DFT results

- Hf3GeSi2O12 (C2/c): r2SCAN shear modulus μ 113 GPa, Young's modulus 293 GPa
- Nd4TeSe5 (I-4): r2SCAN compression modulus 58 GPa
- tetragonal Ca7 Pb1 S2 Se6 (P4/mmm, No. 123): r2SCAN+rVV10 formation energy from the elements -2.14 eV atom⁻¹
- tetragonal Br3 Nb1 O1 (P-421m, No. 113): r2SCAN+rVV10 volumetric mass density 4.45 g/cm^3, E_coh per atom 4.38 eV atom⁻¹
- triclinic As23 Co7 Mn1 S1 (P1, No. 1): r2SCAN shear modulus μ 93 GPa, Young's modulus 219 GPa
- NaSiB3 (R-3m): r2SCAN+rVV10 calculated bandgap energy 2.81 eV
- trigonal Ga2 Pt2 Si1 (P-3m1, No. 164): r2SCAN volumetric mass density 11.55 g/cm^3, energy above the lowest-energy combination of other phases 150 meV/atom, E_coh per atom 4.86 eV atom⁻¹, DOS at the Fermi level 0.30 per eV per atom
- tetragonal Mg1 Ni2 O3 (P4/mmm, No. 123): HSE06 formation energy from the elements -1.94 eV atom⁻¹
- orthorhombic Th2CmO6(031) surface (Immm, No. 71), on: anion: r2SCAN adsorption energy of atomic hydrogen on a surface anion -2.15 eV
- orthorhombic Ga2 Ge1 Pt3 Si3(010) surface (Pmmn, No. 59): r2SCAN E_vac − E_F 4.87 eV
- orthorhombic Ba1 Cd1 Se4 Si1 (Fdd2, No. 43): r2SCAN+rVV10 volume 29.2 A^3/atom
- Na3Sn2GeP3 (P31m): r2SCAN+rVV10 volume 24.1 A^3/atom
- Mg9Ni6Ga4O21 (P-1): r2SCAN+U formation energy from the elements -2.26 eV atom⁻¹
- triclinic Br18 Cs6 In1 Pb5(1-10) surface (P-1, No. 2): r2SCAN+rVV10 (remark: perhaps lowered by a distortion) surface energy 0.29 J/m²
- cubic Ba3 Pb1 Se4 (Pm-3m, No. 221), neutral selenium vacancy (V_Se): r2SCAN+rVV10 net magnetic moment of the vacancy supercell relative to the pristine supercell 0.00 μ_B
- tetragonal Ga6 Hg3 Pd1 Rh6 (P4/mmm, No. 123): r2SCAN, with faces that a learned potential relaxed and DFT didn't formation energy of a 5 nm nanoparticle from MLIP-relaxed slabs (no DFT relaxation) -0.357 eV atom⁻¹